{"compound": "amorphous SiO2 with a surface OH density of 4.1 nm⁻²", "system": "band of the umbrella of CH3 bonded to C (mixed with the wag of CH2 bonded to C and N; 4 modes per cell) at the reacting site before the step O-H* + O-Hf(NEtMe)3* → (O)2Hf(NEtMe)2* + HNEtMe (earlier: Hf(NEtMe)4 binds at O-H and loses NEtMe as HNEtMe), 1.5 nm² cell", "method": "r²SCAN+rVV10", "remark": "one small patch, and a learned potential made the glass", "share of the named motion in the band [%]": 58}
{"compound": "pristine surface of amorphous InGaZnO4", "system": "Si atom (in H8NSi3; bonded to 3 H and N; Si-N 1.77 Å) of reacted trisilylamine (split into H8NSi3 (on O and Zn) and H (on Ga)), coverage 0.86 per nm²", "method": "PBEsol ΔSCF on r²SCAN+rVV10 geometries", "remark": "not checked against measurements; one small patch, and a learned potential made the glass; other products may be lower", "core-level Si 2p3/2 binding-energy shift (relative to Si bonded to 3 H and N in gaseous SiH3(NSi2H6)) [eV]": 0.33}
{"compound": "GaN(0001) surface with 3/4 of the topmost Ga atoms terminated by OH and the remaining 1/4 by H2O", "system": "adsorbed product of the step O-H* + HfCl4 → O-HfCl3* + HCl, coverage 0.95 per nm²", "method": "r²SCAN on r²SCAN+rVV10 geometries", "remark": "the slab has an unscreened polarization field; the surface is metastable, as it has a lower form; the product may have lower forms", "shift of the vacuum level by the adsorbate (relative to the adsorbate-free surface) [eV]": 1.32}
{"compound": "silicon (100) surface in the 2×1 reconstruction with one hydrogen atom bonded to each dimer atom", "system": "C atom (in C10H14IrO4; bonded to O and 2 C; one of 4 alike) of the adsorbed product of the step Si-H* + Ir(acac)3 → Si-Ir(acac)2* + Hacac, coverage 0.85 per nm²", "method": "r²SCAN ΔSCF on r²SCAN+rVV10 geometries", "remark": "not checked against measurements; the product may have lower forms; less sure, as electrons probably drifted into a level that the hole pulls down", "core-level C 1s binding-energy shift (relative to C bonded to O and 2 C in gaseous Ir(acac)3) [eV]": -0.19, "final-state (screening) part of the C 1s shift (relative to C bonded to O and 2 C in gaseous Ir(acac)3) [eV]": -1.30}